First-principles data

MoHfGe (Pnma), under uniaxial strain of +1.5% in the [010] direction by r²SCAN → DOS within ~0.4 eV of E_F 0.412 states/eV per atom, energy difference ΔE with respect to the unstrained lattice 1.669 meV per atom, uniaxial stress (tension positive) 2.126 GPa
Cu₂NaKSe₂ (P3̄m1) by HSE → wavenumber of the lowest-lying optical phonon at the Brillouin zone centre (negative if imaginary) 49.72 cm^-1
Ba2LaFeO6 (Fm-3m), on the lattice of Ba2ScFeO6 by AM05 → maximum site-projected spin moment 2.251 μ_B
Ga₃Co₂Ni (P4/mmm) by GGA-PBEsol → volume per atom 11.6 Å³/atom